Computed values

Compound & Symmetry & Theory & Calculated band gap [eV] \\
\hline
HfNbN$_{3}$ & Pnma & HSE & 0.5 \\
hexagonal LiBeSb & - & HSE06+D3 & 1.2 \\
KAlSb4 & Pnma & HSE & 0.7 \\
ordered Mg$_{0.875}$Cd$_{0.0625}$Zn$_{0.0625}$O & P4/mmm & r²SCAN & 3.6 \\
LaIn$_{7}$Ga$_{24}$O$_{48}$ & Cm & B3LYP & 3.6 \\
Bi2TiO5 & Cmc21 & G0W0 with spin-orbit coupling & 4.1 \\
Y$_{3}$PdSi$_{2}$ & Pnma & r²SCAN & 0.0 \\
BaCa7F16 & Fm-3m & PBE0 & 9.8 \\